Q: What does SG4 give for Se_{Te} in CuZr₆Te₂ (P31m) (1 of 12 replaced)?
A: The density of states within about 0.4 eV of the Fermi energy is 0.715 states/eV per atom.

Task: estimate the HSE06 result for GaPd₅P (P4/mmm).
Answer: density of states within about 0.4 eV of the Fermi energy 0.119 states/eV per atom

Q: What does PBEsol give for Fe5Ag3PtNi (Pmm2)?
A: The density of states within about 0.4 eV of the Fermi energy is 0.827 states/eV per atom, the spin polarization near the Fermi level is -58.72 % and the largest on-site spin moment is 2.850 Bohr magnetons.

Task: estimate the r2SCAN+D3(BJ)-ATM result for CuAgRuO₄ (Imma).
Answer: density of states within about 0.4 eV of the Fermi energy 0.235 states/eV per atom, spin polarization near the Fermi level -10.84 % and largest on-site spin moment 1.599 Bohr magnetons

Task: estimate the r2SCAN+SOC result for In_{Sn} in Sn₂Pd₅ (C2/c) (1 of 8 replaced).
Answer: density of states within about 0.4 eV of the Fermi energy 0.362 states/eV per atom

Task: estimate the r2SCAN+rVV10 result for Zn_{Co} (site 1 of 4) in SnCo₈Sc₃ (P3m1) (1 of 24 replaced).
Answer: density of states within about 0.4 eV of the Fermi energy 0.818 states/eV per atom, spin polarization near the Fermi level -53.23 %, total spin moment per cell 32.06 Bohr magnetons and largest on-site spin moment 1.823 Bohr magnetons

Task: estimate the PBEsol result for Ba₂Si₃Ge (Imm2).
Answer: density of states within about 0.4 eV of the Fermi energy 0.510 states/eV per atom and mixing enthalpy with respect to P6/mmm BaSi₂ and P6/mmm BaGe₂ 13.40 meV atom⁻¹

Task: estimate the HISS result for Nb_{Zr} in ZrYN₂ (R3̄m) (1 of 7 replaced).
Answer: density of states within about 0.4 eV of the Fermi energy 0.164 states/eV per atom

Q: What does LDA give for Bi_{Te} in HfSTe (P3̄m1) (1 of 8 replaced)?
A: The density of states within about 0.4 eV of the Fermi energy is 0.343 states/eV per atom.

Q: What does r2SCAN give for ZrCuSi (Pnma)?
A: The density of states within about 0.4 eV of the Fermi energy is 0.413 states/eV per atom.

Q: What does rVV10 give for Sn₂NbSe₅S (Cm)?
A: The density of states within about 0.4 eV of the Fermi energy is 0.340 states/eV per atom and the mixing enthalpy with respect to C2/m NbSn₂S₆ and C2/m NbSn₂Se₆ is -9.176 meV atom⁻¹.

Q: What does PBEsol+U give for infinite-layer SrCuO2 (P4/mmm)?
A: The density of states within about 0.4 eV of the Fermi energy is 0.206 states/eV per atom.

Task: estimate the HSE06 result for MnFeCo2 (I-4m2) (remark: doubtful: the cell isn't fully relaxed).
Answer: density of states within about 0.4 eV of the Fermi energy 0.382 states/eV per atom, spin polarization near the Fermi level -40.01 % and largest on-site spin moment 3.869 Bohr magnetons

Q: What does HSE06 give for O_{N} (site 2 of 2) in Cr₄Nb₄CN₃ (Amm2) (1 of 6 replaced)?
A: The density of states within about 0.4 eV of the Fermi energy is 0.261 states/eV per atom.

Q: What does mTASK give for La_{Hf} (site 4 of 4) in TaHf₄Se₅Te₅ (P3m1) (1 of 12 replaced)?
A: The density of states within about 0.4 eV of the Fermi energy is 0.202 states/eV per atom.

Task: estimate the PBEsol result for Mo₈WTa₂ (C2/m).
Answer: density of states within about 0.4 eV of the Fermi energy 0.514 states/eV per atom

Q: What does PBEsol give for a neutral Ru-on-Sc antisite (next to 4 Pt and 4 Ru) in Sc3Ru2Pt (P-3m1) (36-atom cell)?
A: The density of states within about 0.4 eV of the Fermi energy is 0.473 states/eV per atom.

Q: What does PBEsol give for N_{O} (6-fold site) in orthorhombic CoLa₂O₄ (1 of 16 replaced)?
A: The density of states within about 0.4 eV of the Fermi energy is 0.300 states/eV per atom, the spin polarization near the Fermi level is -59.75 % and the largest on-site spin moment is 1.761 Bohr magnetons.

Task: estimate the PBEsol result for neutral Heᵢ in MnCrSb₂O₈ (Cmmm) (calculated in a cell of 24 atoms) (remark: not the ground state; doubtful: the moment doesn't fit the electron count, so bands are partly filled on this k-mesh).
Answer: density of states within about 0.4 eV of the Fermi energy 0.235 states/eV per atom, spin polarization near the Fermi level 47.22 %, total spin moment per cell 13.29 Bohr magnetons and largest on-site spin moment 3.129 Bohr magnetons

Task: estimate the HSE06+D3(BJ) result for NbTaS₄ (P2/m).
Answer: density of states within about 0.4 eV of the Fermi energy 0.420 states/eV per atom

Q: What does HSE06 give for Zn₂AgZr (P4/mmm)?
A: The density of states within about 0.4 eV of the Fermi energy is 0.442 states/eV per atom.

Q: What does r2SCAN give for La substituting for Y in Y4ScSe4 (I4/m) (1 in 16)?
A: The density of states within about 0.4 eV of the Fermi energy is 0.639 states/eV per atom.

Task: estimate the r2SCAN+SOC result for In_{Al} in AlPd₃Pt₄ (C2/m) (1 of 4 replaced).
Answer: density of states within about 0.4 eV of the Fermi energy 0.930 states/eV per atom

Task: estimate the PBEsol result for a neutral Cu vacancy (site 4 of 4) in Au5Cu7 (C2/m) (36-atom cell).
Answer: density of states within about 0.4 eV of the Fermi energy 0.301 states/eV per atom